{"formula": "the aqueous cleavage of the Si-N bond of Si(NHSiH3)F2-NHSiH3 (a cluster model of silicon nitride) by OH⁻ with N(CH3)4⁺", "case": "3 further explicit waters, etchant at 1 mol/L, its parts already together, associative path", "xc": "LC-ωPBE-D3(BJ)/SMD//B3LYP-D4", "remark": "this method missed its lab check; in ωB97M-V/SMD it lies below a neighboring minimum, so is no barrier from that side; the vibrations don't confirm a saddle", "Gibbs energy of the first transition state relative to the separated reactants (Si-O forms and H transfer, 25 °C) [kJ/mol]": 27.7}
{"formula": "clean Ta(110)", "case": "reaction F* + SiF3* → SiF4 (ligand's removal by a reducing agent's fragment; following SiF4 → SiF3* + F*; the grafted Si is bonded to three Ta of the surface), 1.23 nm² surface cell", "xc": "rev-vdW-DF2//r²SCAN+rVV10", "remark": "not checked against measurements; a higher saddle may lie on the way; its electronic state is in doubt; other bonds change too", "overall barrier (largest rise from any state to a later one, desorption included) [eV]": 1.81}
{"formula": "cubic Sc2O3", "sg": "Ia-3, #206", "case": "magnesium atom occupying a scandium lattice site, Sc site with O coordination number 6 and average bond distance 2.12 Å, supercell moment 2 μB for charge +1, 1 μB for charge 0", "xc": "DD-r²SCAN", "remark": "the same atoms are lower as another defect; the host itself traps this carrier about as well", "transition level above valence band (+1/0) [eV]": 1.06, "transition level below conduction band (+1/0) [eV]": 5.65}
{"formula": "TiSi2O6 (amorphous)", "case": "one Ar atom, at one cell's bottleneck, in a ring of 3 Ti, 4 Si and 7 O atoms, centred 2.19 Å from the nearest atom of the undisturbed glass, closest contact Ar to O 2.59 Å", "xc": "r²SCAN on r²SCAN+rVV10 geometries", "remark": "not checked against measurements; a learned potential made the glass; counted from a lower form of the glass", "barrier to diffusion (highest point of the easiest path through the glass, relative to the lowest site) [eV]": 1.50}
{"formula": "dissociation of adsorbed CH3C into adsorbed CH3 and adsorbed carbon on the Mo/Si-terminated tetragonal MoSi2(110) surface", "xc": "optB88-vdW//rev-vdW-DF2", "remark": "not checked against measurements", "reaction energy (each species adsorbed separately) [eV]": 0.86}
{"formula": "single Ag adatom at a type-A step edge (square microfacet) of Zr(0001)", "xc": "r²SCAN+rVV10", "remark": "the slab's magnetism may be an artefact", "energy at the step's foot relative to the terrace [eV]": -0.466}
{"formula": "gas-phase ligand-exchange reaction RhF6 + Zn(C2H5)2 → Rh(C2H5)F5 + Zn(C2H5)F", "xc": "r²SCAN-D4//ωB97X-D3(BJ)", "remark": "not checked against measurements; a species has a lower, rearranged form; a species is a high-lying quartet, not what would really form", "reaction enthalpy at 298 K [kJ/mol]": -180.9}
{"formula": "amorphous In-Zn oxide (In:Zn = 1:5)", "case": "O atom (bonded to 1 In and 3 Zn; 2.57 Å from the defect) at interstitial H (charge +1; as a hydroxyl; nearest metals Zn at 2.4 Å, Zn at 2.6 Å, Zn at 2.6 Å, Zn at 2.8 Å and Zn at 2.9 Å)", "xc": "r²SCAN", "remark": "not checked against measurements; a learned potential made the glass; includes a lasting rearrangement of the glass; without the cell's charged background, about 0.2 eV higher per unit of positive charge; with the core hole its sign may differ", "initial-state O 1s binding-energy shift (relative to its element's mean in the defect-free film) [eV]": 0.03, "initial-state O 1s binding-energy shift (relative to the same atom without the defect) [eV]": -0.10}
{"formula": "an N dangling bond (backed by three Ga) with added Cl near the interface of Si3N4 on the polar faces of Al0.25Ga0.75N", "case": "1.0 Å into the Al0.25Ga0.75N from interface 2, the N face, (000-1), of Al0.25Ga0.75N against Si3N4", "xc": "HSE06", "remark": "one site in one model; the site was built around H, so may be tight; a lower structure may be missing; the passivant also bonds to other atoms; not checked against measurements", "binding energy (positive if bound) relative to a free Cl atom (charge 0 before and after) [eV]": 0.36, "binding energy (positive if bound) relative to a free Cl atom (Fermi level at the VBM of Al0.25Ga0.75N) [eV]": 2.52, "binding energy (positive if bound) relative to a free Cl atom (Fermi level at mid-gap of Al0.25Ga0.75N) [eV]": 0.08}
{"formula": "reaction AlH2(MeCp)* → AlH2* + (MeCp)* on Al-terminated D023-ZrAl3(110)", "xc": "rev-vdW-DF2", "remark": "this method missed its lab check", "activation barrier from the adsorbed reactant [eV]": 0.64, "energy of the transition state relative to the gas-phase reactant [eV]": -1.96}
{"formula": "monoclinic ZrO2", "sg": "P21/c", "case": "C on O's site next to Ga on Zr's site, charge 0, spin 1/2, on the O site with 3 Zr at a mean 2.09 Å, about C1 symmetry", "xc": "DD-PBE0 on HSE06 geometries", "remark": "this charge is never the stable one", "net spin on all the C atoms [electrons]": 0.72, "net spin on all the Ga atoms [electrons]": 0.01, "net spin on all the O atoms [electrons]": 0.21, "net spin on all the Zr atoms [electrons]": 0.06}
{"formula": "loss of one H atom from adsorbed SiHBr2 to the W(110) surface, leaving SiBr2* and H*", "xc": "rev-vdW-DF2", "remark": "this method missed its lab check; a reactant or product has no intact minimum; further bonds break past the saddle", "activation barrier from the adsorbed reactant [eV]": 0.12}
{"formula": "the gas-phase oxidative addition Rh(C2H4)(acac) + CH3OH → RhH(C2H4)(CH3O)(acac)", "case": "acac: acetylacetonate", "xc": "ωB97X-D3(BJ)", "activation entropy at 298 K and 1 bar (from separated reactants, singlet path) [J/(mol K)]": -175.4, "zero-point contribution to the activation enthalpy (from separated reactants, singlet path) [kJ/mol]": -3.4}
{"formula": "interstitial O in a non-crystalline In-Ga-Zn mixed oxide (In:Ga:Zn = 3:1:2 by moles of metal)", "xc": "DD-PBE0", "remark": "a learned potential made the glass; not checked against measurements, and a related check on crystals missed", "standard deviation over sites of the transition level above valence band (0/-2) [eV]": 0.14}
{"formula": "wurtzite ZnO", "sg": "P63mc", "case": "Pd on Zn's site, charge +1, 3 unpaired electrons, no free-carrier scattering, 1e20 defects/cm³, averaged over directions", "xc": "HSE06 (partly with r²SCAN force constants) + T-matrix and Boltzmann transport", "remark": "the same calculation in r2SCAN missed its lab check on dopants that give free carriers; the defect's scattering is probably a little low; leaves out scattering by the defect's spin or reorientation", "reduction of the lattice thermal conductivity at 300 K [%]": 27, "added thermal resistivity at 300 K [m K/kW]": 6.9}
{"formula": "TaC", "sg": "Fm-3m, #225", "case": "dissolved La, Δμi ≤ 0 and vacancy E_f ≥ 0 as the only bounds on the rich limits, no limits from other compounds", "xc": "PBEsol on r²SCAN geometries", "remark": "the same calculation in r2SCAN missed its lab check", "equilibrium activation energy of diffusion by Ta vacancies, from its most stable site (Ta-rich) [eV]": 8.43, "equilibrium activation energy of diffusion by Ta vacancies, from its most stable site (C-rich) [eV]": 8.00}
{"formula": "Ga vacancy near the interface of SiO2 on the polar faces of GaN", "case": "Ga-face GaN(0001)/SiO2, interface no. 1, 3.3 Å on the GaN side", "xc": "TASK", "remark": "one site in one model; a metastable level in HSE06; the defect moves or rebonds away from this site; a broken-symmetry spin state; the same calculation in HSE06 missed its lab check", "transition level above valence band of GaN (+2/+1) [eV]": 0.10}
{"formula": "OsAl", "sg": "Pm-3m, #221", "case": "vacancy-mediated migration of potassium, substitutional on the Os site, paired with an Os vacancy, chemical potentials limited by the elemental phases or spontaneous vacancy formation, competing compounds neglected", "xc": "RPBE on r²SCAN geometries", "remark": "the same calculation in r2SCAN missed its lab check; an upper bound; diffusion in real samples may be far faster", "activation energy of diffusion with equilibrium vacancies (Os-rich) [eV]": 3.53, "activation energy of diffusion with equilibrium vacancies (Al-rich) [eV]": 2.80}
{"formula": "Mo(NH3)I3 on Mo/N-terminated β-Mo2N(001)", "xc": "rev-vdW-DF2", "remark": "close to its periodic image, so may depend on the cell's size; some starts fell apart, so it may be short-lived", "shortest bond from adsorbate Mo to surface Mo [Å]": 2.21, "shortest bond from adsorbate I to surface Mo [Å]": 2.87, "longest Mo-I bond length within the adsorbate [Å]": 2.92, "Mo-N bond length within the adsorbate [Å]": 2.23, "N-H bond length within the adsorbate [Å]": 1.03}
{"formula": "gas-phase ligand-exchange reaction SiH3I + AlH3 → SiH4 + AlH2I", "xc": "CCSD(T)//ωB97X-D3(BJ)", "remark": "not checked against measurements", "reaction enthalpy at 298 K [kJ/mol]": -77.7}
{"formula": "alpha-quartz GeO2", "sg": "P3121", "case": "Al on Ge's site, net spin 2 μB at charge +1 and 1 μB at charge 0, in a metastable form at charge 0", "xc": "HSE06 + one-dimensional multiphonon theory", "remark": "the carrier changes its orbital on the way; near or past the s-wave limit, so it only shows fast capture; such values missed their lab check badly, and real capture can be far faster", "direct multiphonon capture cross-section at 300 K (hole capture at charge 0) [cm²]": 1.4e-14, "direct multiphonon capture cross-section at 150 K (hole capture at charge 0) [cm²]": 2e-14, "direct multiphonon capture cross-section at 450 K (hole capture at charge 0) [cm²]": 1.1e-14, "direct multiphonon capture coefficient at 300 K (hole capture at charge 0) [cm³/s]": 5e-08, "activation energy of the capture cross-section near 300 K (hole capture at charge 0) [eV]": -0.01}
{"formula": "(101) surface of α-cristobalite SiO2 with a single-silanol density of 4.9 nm⁻²", "case": "I atom (in I2Sb; bonded to Sb; one of 2 alike) of the adsorbed product of the step O-H* + SbI3 → O-SbI2* + HI, θ = 0.61 nm⁻²", "xc": "r²SCAN ΔSCF on r²SCAN+rVV10 geometries", "remark": "its lab check passed, but had no case like this; the product may have lower forms; less sure, as electrons probably drifted into a level that the hole pulls down", "core-level I 3d5/2 binding energy (from the vacuum level of the adsorbate-free surface, calibrated to one measured line) [eV]": 625.42}
{"formula": "wurtzite GaN", "sg": "P63mc, #186", "case": "strontium atom occupying a gallium lattice site, defect charge of -1", "xc": "r²SCAN", "remark": "such values missed their lab check", "initial-state N 1s binding-energy shift from the perfect crystal (mean over 3 atoms 2.3 Å from the defect's centre) [eV]": -1.54, "initial-state N 1s binding-energy shift from the perfect crystal (one atom 2.4 Å from the defect's centre) [eV]": -1.44, "initial-state N 1s binding-energy shift from the perfect crystal (one atom 3.1 Å from the defect's centre) [eV]": -0.12}
{"formula": "AlAs", "sg": "F-43m, #216", "case": "recoiling As atom, single 14.3 eV recoil along [1 0.08 0.09] in a 144-atom cell at 0 K, 4-fold Al coordination, launched 55° from the vector to a bonded neighbour, initial line of flight passing 1.5 Å from the Al atom 4.5 Å ahead", "xc": "r²SCAN", "remark": "not checked against measurements", "energy stored in the relaxed damage [eV]": 7.83}
{"formula": "zinc-blende InP", "sg": "F-43m", "case": "Se on P's site, charge +1, atom: P with 4 In at 2.53 to 2.57 Å, 4.2 Å from the defect", "xc": "r²SCAN", "Bader charge of P (ground state) [e]": -0.82, "change in the Bader charge of P (from the perfect crystal) [e]": 0.00}
{"formula": "HfZrO4", "sg": "Pc, #7", "case": "carbon atom occupying an oxygen lattice site adjacent to an yttrium atom occupying a zirconium lattice site, polar orthorhombic phase, Hf and Zr in alternate (001) planes, charge +2, spin 1/2, on the O site with 2 Hf and 2 Zr at a mean 2.19 Å, about C1 symmetry, nucleus: Y with 7 O at 2.11 to 2.82 Å, part of the defect, 3.3 Å from the atom with the most spin", "xc": "HSE06", "remark": "the isotropic part lacks core polarization", "isotropic ⁸⁹Y hyperfine coupling a [MHz]": 0.43, "axial ⁸⁹Y hyperfine coupling b (A∥ = a + 2b) [MHz]": -0.06}
{"formula": "bare CoSi2(111), ending in a Si-Co-Si trilayer", "case": "ordered monolayer of the carboxylic acid C13H26O2 (R-COOH → RCOO* + ½ H2, R = dodecyl)", "xc": "optB88-vdW on rev-vdW-DF2 geometries", "remark": "this kind of calculation missed its lab check; at one density or more, includes a rearrangement of the surface", "packing density with the lowest energy per molecule (out of 3.28, 4.1 and 5.47) [molecules/nm²]": 4.10}
{"formula": "InGaZnO4", "sg": "P2/m, #10", "case": "tin atom occupying a gallium lattice site adjacent to a gallium vacancy, cation-ordered cell, M = 2 μB at charge 0, M = 1 μB at charge -1", "xc": "r²SCAN", "remark": "one charge is never the lowest (negative U); the spin is unsure; such values missed their lab check", "relaxation energy (charge 0, from the geometry of charge -1) [eV]": 0.36, "Huang Rhys factor (charge 0, from the geometry of charge -1)": 7.0, "effective phonon energy (charge 0, along the 0/-1 configuration coordinate) [meV]": 31, "relaxation energy (charge -1, from the geometry of charge 0) [eV]": 0.39, "Huang Rhys factor (charge -1, from the geometry of charge 0)": 7.5, "effective phonon energy (charge -1, along the 0/-1 configuration coordinate) [meV]": 34}
{"formula": "adsorbed Cl atom on an isolated WS2 monolayer (2H polytype) with both in-plane lattice constants expanded by 4%", "xc": "HSE06", "remark": "such sites, shapes and spins missed their lab check", "net spin moment (charge +1) [μB]": 0.0, "distance from the Cl atom to its nearest neighbour, S (charge +1) [Å]": 2.01, "height of the Cl atom above the sheet's outer atomic plane (charge +1) [Å]": 1.87, "Bader charge of the Cl atom (charge +1) [e]": -0.15, "net spin moment (charge 0) [μB]": 1, "distance from the Cl atom to its nearest neighbour, S (charge 0) [Å]": 2.49}
{"formula": "amorphous oxide of In and Ga in the atomic ratio 2:1", "case": "O atom (bonded to 1 In and 2 Ga; to 1 In and 3 Ga without the defect; 3.92 Å from the defect) at an O vacancy with one H 2.6 Å away (charge -1; as H on metal; the missing O was bonded to 2 In and 1 Ga; the metals nearest to the vacant site are In at 1.4 Å, In at 1.9 Å, Ga at 2.2 Å, In at 3.4 Å and In at 3.4 Å)", "xc": "HSE06 on r²SCAN geometries", "remark": "such values missed their lab check; a learned potential made the glass; metals trap two of the electrons, and in HSE06 such forms are almost never as stable as charge +1; the sign means little, as η is near 1", "quadrupole coupling C_Q of ¹⁷O [MHz]": -3.30}
{"formula": "α-Ga2O3 (R-3c) containing 2.6×10²¹ cm⁻³ substitutional Ce on Ga sites (6.25% site fraction)", "case": "periodic dopants in the neutral charge state, lattice vectors of the r2SCAN-relaxed undoped host, spin-orbit effects omitted", "xc": "LAK on r²SCAN geometries", "remark": "not checked against measurements; dopant states pin the Fermi level, so the carrier count is an estimate", "mean energy of the lowest majority-spin Ce f level in the conduction band (above the valence band edge) [eV]": 4.33, "bottom of the lowest majority-spin Ce f level in the conduction band (above the valence band edge) [eV]": 4.27, "top of the lowest majority-spin Ce f level in the conduction band (above the valence band edge) [eV]": 4.34, "filling of the lowest majority-spin Ce f level in the conduction band [%]": 94, "share on Ce of the lowest majority-spin Ce f level in the conduction band [%]": 97}
{"formula": "gaseous VH(NHMe)3", "case": "name: hydridotris(methylamido)vanadium", "xc": "PBE0-D3(BJ)//ωB97X-D3(BJ)", "remark": "not checked against measurements", "vertical ionization energy [eV]": 7.08, "adiabatic ionization energy [eV]": 6.40, "adiabatic electron affinity [eV]": 0.81, "anion vertical detachment energy [eV]": 1.38}